Calculated properties

cubic hafnium mononitride (HfN) (space group Fm-3m, No. 225), Ar interstitial migration, lowest-energy state has Ar occupying a N site with that N displaced, Ar partial pressure 1 bar, assuming dilute solution and no compound by PBEsol + harmonic transition-state theory on rescaled r2SCAN geometries and vibrations (remark: not checked against measurements; the small cell strains the interstitial, raising its energy; the small cell strains the saddle, raising its energy; one saddle of the network is mostly a move of host atoms, with an assumed prefactor) -> log10 permeability in atoms/(m·s) at 100 °C -191.7, log10 permeability in atoms/(m·s) at 400 °C -99.5, log10 permeability in atoms/(m·s) at 800 °C -56.7
gas-phase dissociation ScPhCl2⁺ (rearranged) → ScPhCl + Cl⁺ by ωB97M-V//ωB97X-D3(BJ) (remark: not checked against measurements) -> D(0 K) 10.15 eV